{"compound": "H-terminated Si(100)-(2×1) with one H per dimer atom", "system": "reaction Si-H* + Si(OEt)4 → Si-OEt* + SiH(OEt)3 (ligand's swap with surface hydrogen), A_cell = 1.18 nm²", "method": "HSE06-D3(BJ)//r2SCAN+rVV10", "remark": "its k-points omit Γ, so the gap may be too wide", "energy of the slab's lowest unoccupied state relative to the vacuum level after reaction and removal of any gas-phase product [eV]": -3.14}
{"compound": "a-SiO2 slab carrying 1.4 free OH per nm² of surface", "system": "etch step (*O)SiF3 + H2O(g) → *OH + SiF3(OH)(g) (H2O breaking the last Si-O back bond; once the site has reacted with 2 HF), Si site with initial Si-F bond lengths of 1.56, 1.57 and 1.58 Å and Si-O of 1.59 Å, cleavage of the 1.59 Å bond, 1.45 nm² surface cell", "method": "HSE06-D3(BJ)//r2SCAN+rVV10", "remark": "one patch of a glass that a learned potential made; one site of one small amorphous model; the surface is metastable, as it has a lower form", "slab LUMO energy vs. vacuum after reaction, with any gas-phase product removed [eV]": -1.99}
{"compound": "β-Si3N4(0001) (NH2: 6.0/nm², NH: 6.0/nm²)", "system": "reaction N-Ta(NH2)2(NMe2)2* + NH3 → N-Ta(NH2)3(NMe2)* + HNMe2 (co-reactant's ligand exchange; following N-H* + Ta(NMe2)5 → N-Ta(NMe2)4* + HNMe2 and then N-Ta(NMe2)4* + NH3 → N-Ta(NH2)(NMe2)3* + HNMe2 and then N-Ta(NH2)(NMe2)3* + NH3 → N-Ta(NH2)2(NMe2)2* + HNMe2; the grafted Ta is bonded to one NH of the surface), A_cell = 1.50 nm²", "method": "HSE06-D3(BJ)//r2SCAN+rVV10", "energy of the slab's lowest unoccupied state relative to the vacuum level after reaction and removal of any gas-phase product [eV]": -0.86}